Compound & Symmetry & Method & Remark & Result \\
\hline
Ti$_{3}$Co$_{2}$Au$_{3}$ & #189 & EAM (force field) & - & elastic tensor component C$_{44}$ 44.52 GPa; Poisson's ratio (Hill) 0.378; longitudinal wave speed c$_{L}$ in a polycrystal 4.010 km s⁻¹; transverse acoustic velocity v$_{T}$ in polycrystalline form 1.778 km s⁻¹; Θ$_{D}$ (elastic) 235.9 K \\
Ti$_{5}$NbIr$_{6}$ & #71 & HSE06 hybrid DFT & doubtful: it includes the strain energy of another functional's geometry & enthalpy of formation -1.02 eV per atom \\